Computed values

- TiPtSi in #216, at the lattice parameters of HfPtSi: DFT (PBEsol) low-frequency dielectric constant 26.0